DFT results

gaseous Ge(O)H2, name: dihydridooxogermanium by PBE0-D3(BJ)//ωB97X-D3(BJ) → vertical ionization energy 9.95 eV